Ba3MgAg (#63) by r2SCAN -> plasma frequency ωp 2.18 eV, root mean square (RMS) electron velocity on the Fermi surface 3.10 ×10⁵ m/s, ρ0λ product 34.2 ×10⁻¹⁶ Ω m², plasma frequency along the direction where it is lowest 1.44 eV, maximum plasma frequency 2.49 eV, electrical resistivity times electron mean free path (ρ·λ) for transport along the best axis 26.9 ×10⁻¹⁶ Ω m²
AuSeO3 (#2), Cl substitutional on O (Cl_O), 2i site at (0.39, 0.06, 0.82) by DD-RSH-CAM -> (0/1-) acceptor level above the valence band 2.03 eV, (0/1-) acceptor level below the conduction band 1.14 eV